Ca2HfN4Sn in R-3m, No. 166 by HSE06 → HSE06 minimum same-k energy spacing from the lowest conduction band to the next near the conduction band minimum (up to 5 eV) 2.07 eV, HSE06-calculated limited DOS effective mass of electrons 1.27 mₑ
O3Sn2Zn in Imm2, No. 44 by HSE06 → HSE06 minimum same-k energy spacing from the lowest conduction band to the next near the conduction band minimum (up to 5 eV) 0.89 eV, HSE06-calculated limited DOS effective mass of electrons 0.78 mₑ
PtSSi in P2_13, No. 198 by HSE06 → HSE06 minimum same-k energy spacing from the lowest conduction band to the next near the conduction band minimum (up to 5 eV) 0.12 eV, HSE06-calculated limited DOS effective mass of electrons 6.22 mₑ
Bi2O3 in I-43d by HSE06 → HSE06 minimum same-k energy spacing from the lowest conduction band to the next near the conduction band minimum (up to 5 eV) 0.01 eV
AsInS3 in Pnma, No. 62, carriers: electrons by HSE06 → HSE06 minimum same-k energy spacing from the lowest conduction band to the next near the conduction band minimum (up to 5 eV) 0.05 eV, HSE06-calculated limited DOS effective mass of electrons 1.15 mₑ
S5Sb4Te in Pmn2_1, No. 31, carriers: electrons by HSE06 → HSE06 minimum same-k energy spacing from the lowest conduction band to the next near the conduction band minimum (up to 5 eV) 0.00 eV, HSE06-calculated limited DOS effective mass of electrons 0.98 mₑ
calcium telluride in P6_3/mmc, No. 194 by HSE06 → HSE06 minimum same-k energy spacing from the lowest conduction band to the next near the conduction band minimum (up to 5 eV) 0.07 eV
BeP2Sn in Pna2_1, No. 33 by HSE06 → HSE06 minimum same-k energy spacing from the lowest conduction band to the next near the conduction band minimum (up to 5 eV) 0.02 eV
IrSeSi in P2_1/c, No. 14, carriers: electrons by HSE06 → HSE06 minimum same-k energy spacing from the lowest conduction band to the next near the conduction band minimum (up to 5 eV) 0.17 eV
BeAlSnP3 in Imm2 by HSE06 → HSE06 minimum same-k energy spacing from the lowest conduction band to the next near the conduction band minimum (up to 5 eV) 0.26 eV
Ca2S4Ti in Pbam, No. 55, carriers: electrons by HSE06 → HSE06 minimum same-k energy spacing from the lowest conduction band to the next near the conduction band minimum (up to 5 eV) 0.00 eV
ZnAs2Cl2 in R-3m by HSE06 → HSE06 minimum same-k energy spacing from the lowest conduction band to the next near the conduction band minimum (up to 5 eV) 0.90 eV
Ag3HgO4V in P1, No. 1, carriers: electrons by HSE06 → HSE06 minimum same-k energy spacing from the lowest conduction band to the next near the conduction band minimum (up to 5 eV) 1.20 eV
germanium selenide in P3m1, No. 156 by HSE06 → HSE06 minimum same-k energy spacing from the lowest conduction band to the next near the conduction band minimum (up to 5 eV) 2.71 eV, HSE06-calculated limited DOS effective mass of electrons 0.74 mₑ
KPt2S3 in R-3m, No. 166 by HSE06 → HSE06 minimum same-k energy spacing from the lowest conduction band to the next near the conduction band minimum (up to 5 eV) 0.56 eV, HSE06-calculated limited DOS effective mass of electrons 1.14 mₑ
Cu2GaP3S3Si2Zn in P3_1, No. 144, carriers: electrons by HSE06 → HSE06 minimum same-k energy spacing from the lowest conduction band to the next near the conduction band minimum (up to 5 eV) 0.01 eV
CsGaS2-mC16 by HSE06 → HSE06 minimum same-k energy spacing from the lowest conduction band to the next near the conduction band minimum (up to 5 eV) 0.32 eV, HSE06-calculated limited DOS effective mass of electrons 0.33 mₑ
Se6ThZr in Pm, No. 6, carriers: electrons by HSE06 → HSE06 minimum same-k energy spacing from the lowest conduction band to the next near the conduction band minimum (up to 5 eV) 0.26 eV, HSE06-calculated limited DOS effective mass of electrons 0.75 mₑ
BaIn2P2 in P63/mmc, carriers: electrons by HSE06 → HSE06 minimum same-k energy spacing from the lowest conduction band to the next near the conduction band minimum (up to 5 eV) 0.01 eV
ScSe2 in C2/m by HSE06 → HSE06 minimum same-k energy spacing from the lowest conduction band to the next near the conduction band minimum (up to 5 eV) 0.69 eV, HSE06-calculated limited DOS effective mass of electrons 0.83 mₑ
indium(III) selenide in Cm, No. 8, carriers: both by HSE06 → HSE06 minimum same-k energy spacing from the lowest conduction band to the next near the conduction band minimum (up to 5 eV) 0.08 eV, smallest eigenvalue of the HSE06 hole effective mass tensor 0.34 mₑ, largest principal hole effective mass (HSE06) 4.04 mₑ, assured hole DOS mass mdh calculated with the HSE06 hybrid functional 2.21 mₑ, hole Fermi surface complexity factor (HSE06) 5.3, assured hole Fermi surface complexity factor (HSE06) 4.9
PbPoSn2Te2 in I4/mmm, No. 139 by HSE06 → HSE06 minimum same-k energy spacing from the lowest conduction band to the next near the conduction band minimum (up to 5 eV) 0.28 eV
I2Pb2Te in R-3m, No. 166 by HSE06 → HSE06 minimum same-k energy spacing from the lowest conduction band to the next near the conduction band minimum (up to 5 eV) 1.22 eV, HSE06 mean effective mass m* of the heavier charge carrier 0.34 mₑ
Li3YP2 in P-3m1 by HSE06 → HSE06 minimum same-k energy spacing from the lowest conduction band to the next near the conduction band minimum (up to 5 eV) 2.26 eV, HSE06-calculated limited DOS effective mass of electrons 0.91 mₑ